Calculated properties

TiNb3Pd12 in P-3m1, on the lattice of Zr3TiPd12 / DFT (r2SCAN) / ⟨d_NN⟩ 2.795 Å / average distance from the Nb site to its 12 nearest neighbors 2.810 Å